Simulation summary

rhombohedral UNi$_{4}$Pt [R3m] | HISS (remark: doubtful: it includes the strain energy of another functional's geometry) | formation energy referenced to the F$\bar{4}$3m phases of UPt$_{5}$ and UNi$_{5}$ 21.44 meV per atom